Computed values

Crystal & System & Method & Remark & Result \\
\hline
H-terminated Si$_{0.5}$Ge$_{0.5}$(100)-(2×1) (one H per dimer atom) & F atom (bonded to Si of the surface; F-surface Si 1.62 Å; one of 2 alike) of reacted ClF3 (split into Cl (on Si) and 3 × F (on Si)), coverage 0.82 per nm² & PBEsol ΔSCF on r²SCAN+rVV10 geometries & not checked against measurements; one random arrangement of the alloy; other products may be lower & E$_{B}$(F 1s) minus mean E$_{B}$ of the 3 F bonded to Cl in gaseous ClF$_{3}$ -3.05 eV \\
2H-MoS$_{2}$ & pair made of a substitutional F impurity at the S site and a substitutional Se impurity at the S site (FS–SeS), 2H polytype, at the measured lattice, charge +1, atom: F with 3 Mo at 2.21 Å and 1 S at 2.80 Å, part of the defect & r²SCAN ΔSCF & such values missed their lab check, which had only other elements & F 1s binding energy minus that of fluorine substituting for sulfur in charge state -1 2.56 eV; initial-state term of ΔE$_{B}$(F 1s) (reference: F on the S site, defect charge -1) 2.46 eV; final-state contribution to the F 1s core-level shift relative to F on the S site in charge state -1 0.10 eV \\